## underdense amorphous InGaZnO$_4$ of density 5.53 g/cm³, O atom (bonded to 3 In and 1 Zn; 3.28 Å from the defect) at interstitial H (charge +1; as a hydroxyl; nearest metals Zn at 2.5 Å, In at 2.6 Å, In at 2.6 Å, In at 2.7 Å and Ga at 2.9 Å)
LAK on r²SCAN geometries results
remark: such values missed their lab check; a learned potential made the glass
nuclear quadrupole coupling constant C_Q of ¹⁷O: 3.48 MHz

## transition state of the gas-phase addition Mo((CH3)3CN)2(N(CH3)2)2 + H2O → Mo((CH3)3CNH)((CH3)3CN)(N(CH3)2)2(OH), singlet pathway
ωB97X-D3(BJ) results
breaking H–O bond length: 1.26 angstrom
MBO of the breaking H–O bond: 0.49
Mo···O separation in the nascent bond: 2.40 angstrom
Mayer bond order of the forming Mo-O bond: 0.50
H···N separation in the nascent bond: 1.24 angstrom
Mayer bond order of the forming H-N bond: 0.43

## NiAl(110), Al/Ni-terminated: cyclo[C(CHCH$_3$)CHCHCHCH]* → cyclo[C(CCH$_3$)CHCHCHCH]* + H*
rev-vdW-DF2 results
C-H bond length in the transition state (breaking bond): 1.78 angstrom
rigid-slab imaginary frequency at the first-order saddle point, given as a positive number: 735 1/cm
net atomic Bader charges summed over the adsorbate in the transition state: -1.50 e
zero-point vibrational energy correction to the forward reaction barrier: -0.14 eV

## As on the Si site at the (113) twin boundary in C54 TiSi$_2$, one solute atom per 0.72 nm², Miller indices for the setting with short a, intermediate b and long c
PBEsol results
remark: not checked against measurements
E$_{seg}$,min (from a substitutional site in bulk TiSi$_2$, negative if bound): -0.15 eV

## H$_2$ on unpassivated, bare Mo(110), undissociated, 0.89 molecules/nm²
RPBE results
remark: the same calculation in r2SCAN+rVV10 missed its lab check; at best metastable, as a reacted form is lower in r2SCAN+rVV10
adsorption energy E$_{ads}$ (negative = exothermic): -0.22 eV

## zinc-blende AlAs (space group F-43m), C on Al's site, neutral, 1 unpaired electron, 1e20 defects/cm³
PBEsol (partly with r²SCAN force constants) + T-matrix and Boltzmann transport results
remark: the same calculation in r2SCAN missed its lab check; leaves out scattering by the defect's spin or reorientation; the change in the bonds probably reaches beyond the atoms calculated; from a small supercell, whose images affect the defect strongly
κ$_{lat}$ at 300 K with boundary scattering (L = 20 nm): 6.64 W m⁻¹ K⁻¹
κ$_{lat}$ at 300 K with boundary scattering (L = 100 nm): 14.8 W m⁻¹ K⁻¹
κ$_{lat}$ at 300 K with boundary scattering (L = 1000 nm): 29.8 W m⁻¹ K⁻¹

## gaseous Ge(SH)2, name: bis(sulfanyl)germanium
binary-encounter-Bethe (BEB) theory on Hartree-Fock orbitals with an ωB97M-V threshold results
remark: not checked against measurements
total electron impact ionisation cross-section at 70 eV: 11.5 Å²
total electron impact ionisation cross-section at 100 eV: 10.6 Å²
total electron impact ionisation cross-section at 200 eV: 7.81 Å²
total electron impact ionisation cross-section at 500 eV: 4.31 Å²
total electron impact ionisation cross-section at 1000 eV: 2.54 Å²

## aqueous-phase reaction in which H$_2$O$_2$ oxidizes the Ge-H bond of a GeH(SiH$_3$)(OH)-H cluster used to model SiGe, oxidation in a single elementary step, 1 molar etchant, 3 more waters included explicitly
LC-ωPBE-D3(BJ)/SMD//B3LYP-D4 results
remark: this method missed its lab check; B3LYP-D4 and ωB97M-V disagree, so the saddle may be misplaced; ωB97M-V's barriers for Ge and SiGe are far above those from measured etch rates
largest free energy barrier at 25 °C measured from the reactants or any preceding minimum: 186.9 kJ/mol
lg(k/s⁻¹) per bond from Eyring theory at 25 °C and c(etchant) = 1 mol/L: -20.0

## amorphous phase of In-Ga-Zn-O with 1:1:2 cation stoichiometry, O atom (bonded to 2 In and 1 Zn; 3.09 Å from the defect) at an O vacancy holding one H (charge +1; as H on metal; the missing O was bonded to 2 In and 2 Zn; nearest metals Zn at 1.9 Å, In at 2.1 Å, In at 2.5 Å, Zn at 3.0 Å and Ga at 3.4 Å)
r2SCAN results
remark: not checked against measurements; a learned potential made the glass; without the cell's charged background, about 0.2 eV higher per unit of positive charge; with the core hole its sign may differ
initial-state O 1s binding energy relative to the average for oxygen in the defect-free film: -0.69 eV
initial-state O 1s core-level binding energy shift relative to the same atom in the defect-free structure: -0.07 eV

## non-polar orthorhombic (Pbcn) HfO2 with Ti on 6.25% of the cation sites, clamped to the polar phase's (001) plane at -3% biaxial strain, in its own lowest orientation, one quasi-random Hf30Ti2O64 cell
r²SCAN+rVV10 results
remark: not checked against measurements
shortest cell edge in the pseudocubic setting: 4.849 angstrom
intermediate pseudocubic lattice parameter: 5.065 angstrom
largest of the three pseudocubic cell lengths: 5.770 angstrom

## aqueous cleavage of the In-O bond of [In(OH)3-OSi(OH)3]⁻ (a cluster model of a silicate of In) by water, +3 explicit H2O, pure H2O, hydrolysis
PBE0-D3(BJ)/SMD//B3LYP-D4 results
remark: this method missed its lab check; includes the metal's uptake of water; the metal may hold too few waters; forms with a further bridge, which can be much lower, were left out
complexation free energy at 25 °C (reactant complex minus separated reactants): -1.4 kJ/mol
Gibbs free energy of activation for In–O bond cleavage at 25 °C relative to the separated reactants: 16.9 kJ/mol
ΔG(separated reactants → product complex) at 25 °C: 1.4 kJ/mol

## gaseous VCl4, name: vanadium tetrachloride
binary-encounter-Bethe (BEB) theory on Hartree-Fock orbitals with an ωB97M-V threshold results
remark: not checked against measurements; its ionization threshold is unsure; Hartree-Fock's electronic state may differ from DFT's
total electron impact ionisation cross-section at 10 eV: 0.0899 Å²
total electron impact ionisation cross-section at 12 eV: 0.764 Å²
total electron impact ionisation cross-section at 15 eV: 2.09 Å²
total electron impact ionisation cross-section at 20 eV: 5.93 Å²
total electron impact ionisation cross-section at 30 eV: 10.8 Å²
total electron impact ionisation cross-section at 50 eV: 14.7 Å²

## dissociative (e,2e) ionization of gas-phase Au(NH$_3$) to Au⁺ and neutral NH$_3$
CCSD(T)//ωB97X-D3(BJ) results
remark: not checked against measurements
thermochemical threshold E$_{th}$(0 K): 9.68 eV

## α-cristobalite SiO2(101) with 4.9 single silanols per nm², reaction O-Ru(C5H5)* + HCOOH → O-Ru(O2CH)* + CpH (co-reactant's ligand exchange; following O-H* + RuCp2 → O-Ru(C5H5)* + CpH; the grafted Ru is bonded to one O and one OH of the surface), 1.63 nm² cell
ωB97M-V//r²SCAN+rVV10 results
remark: not checked against measurements; other bonds change too
energy change on going from the separated reactants to the separated products: 1.64 eV

## SiH$_4$ on amorphous Si$_3$N$_4$ bearing NH$_2$ and NH at 4.3 and 4.3 per nm², respectively, undissociated, 0.86 molecules/nm²
RPA+rSE@PBEsol//r²SCAN+rVV10 results
remark: not checked against measurements; one small patch, and a learned potential made the glass; the surface is metastable, as it has a lower form
adsorption energy E$_{ads}$ (negative = exothermic): -0.35 eV

## amorphous HfOF2, reaction Hf(CH3)3* + F* → Hf vacancy + HfF(CH3)3(g) at a top Hf atom (originally bonded to 6 F), 1.39 nm² cell
rev-vdW-DF2//r²SCAN+rVV10 results
remark: not checked against measurements; one site of one small amorphous model
desorption energy of the etching product: 1.85 eV

## gas-phase dissociative ionization e⁻ + GaBr3(thf) → GaBr3⁺ + THF + 2 e⁻, thf: tetrahydrofuran
PBE0-D3(BJ)//ωB97X-D3(BJ) results
remark: not checked against measurements
thermochemical threshold E$_{th}$(0 K): 11.30 eV

## ZrF$_4$ (bulk) (space group C2/c), etch reaction ZrF4(s) + HNMe2(g) → ZrF3(NMe2)(g) + HF(g)
ωB97M-V//r²SCAN+rVV10 results
remark: only r2SCAN+rVV10 has a lab check's verdict
energy of the overall reaction per atom removed: 3.77 eV

## TiN(001)/a-Al$_2$O$_3$/TiN(001) MIM structure with 5.2 added oxygen atoms per nm², O atom (bonded to 3 Al at 1.75 to 1.97 Å; 5.5 Å into the amorphous Al2O3 from the electrode's outer plane) in a stack
r²SCAN ΔSCF results
remark: atoms' shifts narrowly missed their lab check; one small model of the interface; the stack has a lower, rebuilt form; the shift's zero is unsure by a few tenths of an eV
O 1s binding energy shift relative to the average in amorphous Al$_2$O$_3$ at 3 to 5.5 Å from the metal: 0.80 eV

## α-In$_2$Se$_3$ vdW bilayer stacked AcBbA BcCaB with fourfold coordination in the two inner cation planes, sites labeled bottom to top, uppercase for anions, external vertical electric field D/ε0, upward taken as positive, frozen geometry
rev-vdW-DF2 results
remark: not checked against measurements
computed bandgap at an external field of -2 V/nm: 0.313 eV
computed bandgap at an external field of -1 V/nm: 0.392 eV
computed bandgap at an external field of -0.4 V/nm: 0.437 eV
computed bandgap at an external field of 0 V/nm: 0.455 eV
computed bandgap at an external field of 0.4 V/nm: 0.427 eV
computed bandgap at an external field of 1 V/nm: 0.384 eV

## gas-phase dissociative electron attachment e⁻ + Co(CO)(NO)(NCMe) → Co(CO)(NCMe)⁻ + NO, NCMe: acetonitrile
PBE0-D3(BJ)//ωB97X-D3(BJ) results
remark: not checked against measurements; a ground state's spin is unsure
thermochemical threshold E$_{th}$(0 K): 1.21 eV

## NiI adsorbate on the Ni/Si-terminated NiSi(111) facet
rev-vdW-DF2 results
net adsorbate charge (Bader partitioning of the electron density): -0.56 e
ΔΦ (after minus before adsorption) at one adsorbate per 1.16 nm²: 0.02 eV
largest harmonic frequency of the adsorbed species: 227 1/cm

## aqueous cleavage of the Al-N bond of Al(OH)2(H2O)-NHAl(OH)2(H2O) (a cluster model of AlN) by NH2OH (by its O), 3 extra explicit H2O, [etchant] = 1 M, incoming ligand coordinates to the metal first
B3LYP-D4/C-PCM results
remark: this method missed its lab check; the metal has fewer neighbors than in many solids, so may react far more easily than its film; the metal may hold too few waters; ωB97M-V's barriers on metals are below measured ones; forms with a further bridge, which can be much lower, were left out
rise in G at 25 °C evaluated between the same two points as the ωB97M-V barrier: 64.8 kJ/mol

## the gas-phase dissociation c-C4H2F6 → C4H2F5 (SMILES F[C]1CC(F)(F)C1(F)F) + F, parent molecule: 1,1,2,2,3,3-hexafluorocyclobutane
B2GP-PLYP-D3(BJ)//ωB97X-D3(BJ) results
remark: not checked against measurements
0 K bond dissociation energy: 4.96 eV